Computed values

IrSiS [P21/c]
functional: r2SCAN+rVV10
K0: 175 GPa

monoclinic Li5Ag4AuSc6In4O20 [C2/m, no. 12]
functional: r²SCAN
ΔEf: -2.31 eV/atom

tetragonal TlSr4O5 [I4/m, no. 87]
functional: r²SCAN
elongation of the equilibrium crystal habit: 1
flatness of the Wulff polyhedron: 1.12
percentage area of the main crystallographic form in the equilibrium habit: 56 %
average surface energy γ_avg of the Wulff particle: 0.52 J m⁻²
formation energy ΔEf for a 5 nm crystallite: -2.426 eV/atom
sphericity Ψ of the equilibrium particle shape: 0.82

triclinic LiBiMg7Sn3O16 [P1, no. 1]
functional: r²SCAN
mean atomic volume: 11.7 Å3/atom

rhombohedral Sc6MoO12 [R-3, no. 148]
functional: HSE06
ΔEf: -3.34 eV/atom

rhombohedral Y12Hf15N28 [R-3m, no. 166]
functional: r²SCAN
average surface energy γ_avg of the Wulff particle: 1.02 J m⁻²
percentage area of the main crystallographic form in the equilibrium habit: 69 %
flatness of the Wulff polyhedron: 4.12
elongation of the equilibrium crystal habit: 1
sphericity Ψ of the equilibrium particle shape: 0.64
formation energy ΔEf for a 5 nm crystallite: -1.798 eV/atom

orthorhombic Sc2Ir3Ga(151) surface [Cmmm, no. 65]
functional: r²SCAN
surface energy per unit area: 2.03 J m⁻²

rhombohedral LiTa(BO3)2 [R-3, no. 148]
functional: r2SCAN+U
K0: 70 GPa